Calculations on tetragonal lanthanum lutetium phosphide (LaLuP2) (space group P4/mmm, No. 123) (ordering with P2/m symmetry, 67% of pairs unlike) with TM (remark: doubtful: it includes the strain energy of another functional's geometry) yield a ΔE vs. R-3m order of 76.71 meV/atom.
Calculations on Ba4AgAu2Bi (space group R3m) (R3m order with 75% unlike pairs) with GAM (remark: doubtful: it includes the strain energy of another functional's geometry) yield a ΔE vs. R-3m order of -2.148 meV/atom.
Calculations on CaHfN2 (space group Imma) (P-1 order) with DFT-HSE06 (remark: doubtful: it includes the strain energy of another functional's geometry) yield a ΔE vs. R-3m order of 184.9 meV/atom.
With DFT (LDA), we obtain for tetragonal barium palladium sulfide (Ba2PdS) (space group P4/mmm, No. 123) (remark: doubtful: it includes the strain energy of another functional's geometry) a ΔE vs. R-3m order of -21.69 meV/atom.
With MACE-MPA-0 (machine-learned potential), we obtain for orthorhombic ordered NaBr0.5I0.5 (space group Imma, No. 74) a ΔE vs. R-3m order of 3.514 meV/atom.
Calculations on ZrTi3S8 (space group P2/m) with HSE03 (remark: doubtful: it includes the strain energy of another functional's geometry) yield a ΔE vs. R-3m order of 2.804 meV/atom.
With vdW-DF-cx, we obtain for Hf3ZrS8 (space group P2/m) (remark: doubtful: it includes the strain energy of another functional's geometry) a ΔE vs. R-3m order of 0.103 meV/atom.
With DFT-HSE06, we obtain for rhombohedral ordered ScAs0.5Sb0.5 (space group R-3m, No. 166) (ordering with P2/m symmetry, 50% of pairs unlike) (remark: doubtful: it includes the strain energy of another functional's geometry) a ΔE vs. R-3m order of -0.030 meV/atom.
Calculations on cubic ordered Sn0.5Ge0.5Se (space group Fd-3m, No. 227) with DFT-HSE06 (remark: doubtful: it includes the strain energy of another functional's geometry) yield a ΔE vs. R-3m order of 0.094 meV/atom.